Calculated properties

Crystal	Symmetry	Theory	Result
W5Ru	Cmmm	PET-OMat-S (machine-learned potential)	G_VRH 120.5 GPa; E_VRH 316.4 GPa; VRH Poisson's ratio 0.312; vL (polycrystal) 4.984 km/s; isotropic aggregate VS 2.604 km/s; θD^el 345.0 K
SrMg5P4	P-3m1	SevenNet-0+D3(BJ) (machine-learned potential)	G_VRH 29.96 GPa; E_VRH 77.68 GPa; C11 104.1 GPa; C12 50.14 GPa; C13 41.83 GPa; C33 98.07 GPa